First-principles data

| Compound | Case | Method | Remark | Result |
|---|---|---|---|---|
| short-circuited Ru/wz-Al0.67Sc0.33N/Ru heterostructure with all layers (0001)-oriented | 10 cation planes thick, ordered alloy with zigzag chains of the rarer cation, hcp Ru strained to fit the film, abrupt single-domain model, planes counted from the interface that the polarization points away from | r²SCAN+rVV10 | not checked against measurements | out-of-plane polar cation–anion displacement in cation layer 1 0.50 Å; out-of-plane polar cation–anion displacement in cation layer 2 0.51 Å; out-of-plane polar cation–anion displacement in cation layer 3 0.51 Å; out-of-plane polar cation–anion displacement in cation layer 4 0.51 Å; out-of-plane polar cation–anion displacement in cation layer 5 0.51 Å; out-of-plane polar cation–anion displacement in cation layer 6 0.51 Å |
| 1L MoS2 + 1.4 F nm⁻² | recoil ejection of F from the surface, 2.715 eV primary knock-on atom F in the topmost position, 1 F–S bond to the slab, directed along the normal toward vacuum, 1.40 nm² cell, 0 K, one simulation | r²SCAN molecular dynamics | - | maximum restoring force F_max on F 1.77 eV/Å; vertical rise Δz of F at maximum force 0.60 Å; ejection angle from the surface normal as the F clears the surface 6 °; lateral KE of the ejected F as it comes clear 0.01 eV; kinetic energy in the slab upon escape of the fluorine atom 0.32 eV; max. displacement in the slab as the F gets clear 0.60 Å |
| a single Mn adatom at a B step (with a triangular microfacet) of Mg(0001) | - | DFT-PBEsol | the same calculation in r2SCAN+rVV10 missed its lab check on barriers | terrace migration energy for hopping, upper terrace 0.023 eV; edge-diffusion activation barrier at the lower step edge (hop mechanism) 0.188 eV; activation energy for hopping down over the step edge, starting at the upper edge 0.297 eV; ES barrier for descent by hopping, E_saddle(step) − E_saddle(terrace) 0.274 eV; push-out barrier for step descent, from the upper edge 0.023 eV; Ehrlich-Schwoebel (ES) barrier, exchange mechanism, as descent saddle minus terrace saddle 0.000 eV |
| 4H-SiC | defect pair of B on the C site and Ge on the Si site (B_C–Ge_Si), 4H polytype, charge 0, spin 1/2, on the hexagonal site of Si and the quasi-cubic site of C, about C1 symmetry, nucleus: C with 3 Si at 1.88 to 1.89 Å and 1 Ge at 1.99 Å, 3.16 Å from the atom with the most spin | DD-PBE0 on HSE06 geometries | - | ¹³C Fermi contact term a 12.3 MHz; dipolar part of the ¹³C hyperfine interaction, (A∥ − A_iso)/2 12.0 MHz; ∫(ρ↑ − ρ↓) dV over the atom's Voronoi cell 0.111 electrons |